Simulation summary

PdN$_{2}$O$_{2}$F$_{4}$ in Cmce by r²SCAN → magnetic moment per atom 0.0 μB/atom
CaFeIn$_{3}$O$_{4}$ in R3m by r²SCAN (remark: the magnetic order is undecided) → magnetic moment per atom 0.3 μB/atom
La4Co3GeC3 in Pm-3n by r²SCAN → magnetic moment per atom 0.0 μB/atom
Zn$_{2}$ZrO$_{4}$ in Pc by r2SCAN+rVV10 → magnetic moment per atom 0.0 μB/atom
Cr$_{2}$N in P$\bar{3}$1m by r²SCAN → magnetic moment per atom 0.0 μB/atom
SrRhAl in I4/mmm by r²SCAN → magnetic moment per atom 0.0 μB/atom
MgSe in P-43m by r2SCAN+rVV10 → magnetic moment per atom 0.0 μB/atom
NaSrMgBiTe in P4/nmm by vdW-DF3-opt2 → magnetic moment per atom 0.0 μB/atom
SiI3 in R-3 by r²SCAN → magnetic moment per atom 0.0 μB/atom
TiIn$_{2}$C in I4/mmm by r²SCAN → magnetic moment per atom 0.0 μB/atom
BiFe$_{3}$O$_{6}$ in Pc by r2SCAN+U → magnetic moment per atom 0.0 μB/atom
rhombohedral BiFeO$_{3}$ by r2SCAN+U+rVV10 → magnetic moment per atom 0.0 μB/atom; vs measured: BiFeO3 (perovskite): saturation moment per atom 0.01 μB (in a saturating field, 5 K, weak ferromagnetism of canted antiferromagnet, epitaxial film, SQUID magnetometry)
AlBO3 in I-4m2 by r²SCAN → magnetic moment per atom 0.0 μB/atom
Sr$_{5}$GeP$_{2}$ in Pnma by HSE06 → magnetic moment per atom 0.0 μB/atom
Mn$_{2}$Ni$_{2}$GaAs in P2$_{1}$/m by r²SCAN → magnetic moment per atom 0.0 μB/atom
Th$_{5}$Co$_{9}$Si$_{11}$ in I$\bar{4}$ by r²SCAN → magnetic moment per atom 0.3 μB/atom